{"formula": "Zn3GaS4Cl", "sg": "P-4", "xc": "r2SCAN+rVV10", "volume [Å³/atom]": 20.7}
{"formula": "NiInO3", "sg": "R3", "xc": "r2SCAN meta-GGA", "density [g/cm³]": 6.99, "cohesive energy [eV/atom]": 4.51}
{"formula": "monoclinic NdTaO₄ (neodymium tantalum oxide)", "sg": "P2₁/c, #14", "case": "(1 0 0) slab, atoms: as cut", "xc": "r2SCAN meta-GGA", "remark": "4f levels left out", "semilocal ionisation energy [eV]": 5.16, "semilocal electron affinity [eV]": 1.04}
{"formula": "MgZnTe2", "sg": "I-42d", "xc": "r2SCAN meta-GGA", "density [g/cm³]": 4.60, "energy above competing phases [meV/atom]": 14, "cohesive energy [eV/atom]": 2.73}
{"formula": "trigonal B₂TeF₆", "sg": "P3₁, #144", "xc": "HSE06 hybrid DFT", "calculated band gap [eV]": 2.79}
{"formula": "monoclinic La₂SiC", "sg": "P2₁/m, #11", "xc": "HSE06 hybrid DFT", "calculated band gap [eV]": 0.00}
{"formula": "monoclinic CuGaW₂O₈ (copper gallium tungsten oxide)", "sg": "C2/c, #15", "xc": "DD-r2SCANH with spin-orbit coupling", "calculated band gap [eV]": 2.07}
{"formula": "rhombohedral GaAlO₃ (gallium aluminum oxide)", "sg": "R3c, #161", "xc": "HSE06 hybrid DFT", "volume [Å³/atom]": 9.0}